[LAK on r²SCAN geometries] amorphous InGaZnO4 of low density (4.75 g/cm³), O atom (bonded to 3 Zn at 1.85 to 1.91 Å), defect-free, quenched sample 7 (remark: such values missed their lab check; a learned potential made the glass): ¹⁷O quadrupole coupling C_Q (eQV_zz/h) = 3.85 MHz